Calculated properties

r2SCAN+rVV10 run on Ir(100) slab, initially bare, with Cl surface coverage of 10.2 atoms per square nanometre, simulation cell with a 1.18 nm² cross-section parallel to the surface finished: number of broken back bonds in the cell = 0
r2SCAN+rVV10 run on AlN(0001), with three F for every four top Al atoms, after replacing 3.0 N per nm² by 3 F each, 1.00 nm² cell (remark: a rebuilt layer, which a real surface needn't reach; the polar slab has an unscreened field) finished: number of broken back bonds in the cell = 2
r2SCAN+rVV10 run on initially clean Cu2O(111) with 9.7 adsorbed HCl molecules per nm², simulation cell with a 1.24 nm² cross-section parallel to the surface (remark: a rebuilt layer, which a real surface needn't reach) finished: number of broken back bonds in the cell = 35
r2SCAN+rVV10 run on F-decorated MoS2 single layer, 8.6 F adatoms per nm², simulation cell with a 1.40 nm² cross-section parallel to the surface (remark: a rebuilt layer, which a real surface needn't reach) finished: number of broken back bonds in the cell = 8